DFT results

With evGW0@r2SCAN, we obtain for Al1 Cd1 In1 Se3 Te1 (P1) a calculated energy gap of 2.48 eV. Calculations on Cu1 Ga1 Ir1 Pd1 (F-43m) (at 5 GPa) with HSE12s yield a calculated energy gap of 0.00 eV. With PBE0, we obtain for MgCd2SeSTe (Cm) a calculated energy gap of 2.66 eV. Calculations on Ti2CuPtGa2 (P-6m2) with r²SCAN yield a calculated energy gap of 0.00 eV. Calculations on layered hexagonal MgMoN2 (+3% equibiaxial strain in (10-10)) with PBEsol yield a calculated energy gap of 0.73 eV. Calculations on Lu4SiGe3O14 (R-3m) with r²SCAN yield a calculated energy gap of 4.34 eV. Calculations on Pt3 S8 (R-3) with GFN1-xTB (tight binding) yield a calculated energy gap of 0.00 eV. Calculations on ordered Ge0.5Si0.5O2 (C2221) with mTASK yield a calculated energy gap of 7.10 eV. Calculations on ZnInAl (P4/nmm) with r2SCAN+D3(BJ) yield a calculated energy gap of 0.00 eV. With HISS, we obtain for Fe2 Hf1 Sn1 (Fm-3m) a calculated energy gap of 2.16 eV. Calculations on lead(II) telluride (P21/m) (at 1.5 GPa) with SOGGA yield a calculated energy gap of 0.63 eV. In the lab, PbTe (rock salt, Fm-3m) at ambient pressure shows a band gap of 0.31 eV (300 K). With AM05, we obtain for Cu1 Ga2 Ru1 (P4/mmm) (using the RuIrGa2 cell parameters) a calculated energy gap of 0.00 eV.